Computed values

Task: estimate the r²SCAN+D3(BJ) result for a nanosheet of monoclinic Mo4Se5S3 (space group Cm, #8) (thickness of 2 layers).
Answer: calculated E_gap 1.25 eV